Simulation summary

Q: What does HSE give for Ba$_3$In$_2$WO$_9$ (P$\bar{3}$m1)?
A: The calculated energy gap is 3.9 eV.

Task: estimate the LDA result for NaLiCdI$_4$ (P2/m).
Answer: calculated energy gap 2.1 eV

Task: estimate the HSE result for YLu$_3$Al$_4$ (Im$\bar{3}$m).
Answer: calculated energy gap 0.0 eV

Q: What does GAM give for Ba$_3$Mg$_2$As$_4$ (C2/m)?
A: The calculated energy gap is 0.0 eV.

Q: What does LDA+U give for CsErS$_2$ (R$\bar{3}$m) (+2.4% isotropic strain within the (0001) plane)?
A: The calculated energy gap is 1.3 eV.

Task: estimate the TM result for Sc$_3$In$_4$Si$_2$ (P$\bar{6}$2m).
Answer: calculated energy gap 0.0 eV

Q: What does HSE give for Sn5HgSe6 (C2/m)?
A: The calculated energy gap is 0.0 eV.

Task: estimate the HSE result for TiCrC$_2$ (R3m).
Answer: calculated energy gap 0.0 eV

Q: What does r²SCAN give for Au$_4$AgIn (C2/m) ([001] axis strained uniaxially by -1.6%)?
A: The calculated energy gap is 0.0 eV.

Q: What does HSE give for Ag$_5$Zn (Pmmm)?
A: The calculated energy gap is 0.0 eV.

Q: What does mTASK give for indium sulfide (Imm2) (uniaxial strain ∥ [100]: +2%, transverse dimensions constant)?
A: The calculated energy gap is 2.5 eV.
As measured, unstrained In2S3 (I41/amd) has a band gap of 2.1 eV.

Q: What does r²SCAN+rVV10 give for D022 NbNi$_3$ ([001] axis strained uniaxially by +1%)?
A: The calculated energy gap is 0.0 eV.

Task: estimate the HSE result for iron(II) oxide (Cmc2$_1$) (fixed MnO cell) (remark: doubtful: it relaxed to a cell whose proportions differ from the given one's by over 8%).
Answer: calculated energy gap 1.2 eV

Q: What does HSE give for Fr$_4$Na$_4$Te$_3$Se (I4mm)?
A: The calculated energy gap is 2.4 eV.

Task: estimate the LDA result for Sc$_4$Zn$_3$CdSn$_4$ (Imm2).
Answer: calculated energy gap 0.0 eV

Task: estimate the r²SCAN result for LuMg$_5$Pd$_3$Zn$_3$ (Imm2).
Answer: calculated energy gap 0.0 eV